[r²SCAN+rVV10] C36 MgNi2 [P63/mmc], (0001) surface: surface energy = 2.10 J/m2
[r²SCAN] monoclinic GaGe3C3N (0 0 1) [Pm, No. 6] (remark: may be polar): surface energy = 1.99 J/m2
[GGA-PBEsol] monoclinic Pd3AgBi (0 1 1) [P2_1/m, No. 11]: surface energy = 1.18 J/m2
[r²SCAN] monoclinic Pd5Si (0 1 1) [C2/m, No. 12]: surface energy = 1.53 J/m2
[r²SCAN+rVV10] orthorhombic potassium silanide (0 1 0) [Pnma, No. 62]: surface energy = 0.26 J/m2
[r²SCAN] tetragonal Be2SnSiP4 (1 1 2) [I-4, No. 82] (remark: may be polar): surface energy = 1.20 J/m2
[r²SCAN] cubic ScTaOs2 (3 3 1) [Fm-3m, No. 225]: surface energy = 3.06 J/m2
[r²SCAN] cubic NbMnCo4 (3 3 1) [F-43m, No. 216]: surface energy = 2.67 J/m2
[r²SCAN] tetragonal Ga4SnSb2Se (1 1 0) [I-42m, No. 121]: surface energy = 0.53 J/m2
[r²SCAN] monoclinic Mn6AlSi (1 0 -2) [C2/m, No. 12]: surface energy = 1.83 J/m2
[r²SCAN+rVV10] In4Te [I4/m], (312) surface (remark: perhaps lowered by a distortion): surface energy = 0.33 J/m2
[r²SCAN] hexagonal TbCdSn (11-28) [P6_3/mmc, No. 194]: surface energy = 0.99 J/m2
[r²SCAN+rVV10] SiSe [P21/c], (100) surface: surface energy = 0.13 J/m2
[r²SCAN] tetragonal Mn6RuRh (4 2 1) [P4/mmm, No. 123]: surface energy = 2.13 J/m2
[r²SCAN] NbReSi [Ima2], (110) surface: surface energy = 2.66 J/m2
[r²SCAN] V3Cr2B6 [Cmmm], (151) surface, no spin: surface energy = 3.20 J/m2